Computed values

W2In2BC [Amm2]; PET-MAD-S 1.6 (machine-learned potential); mean atomic volume: 14.6 Å³/atom
Au2AgSn [C2/m], at 0.5 GPa; DFT-PBEsol; mean atomic volume: 18.6 Å³/atom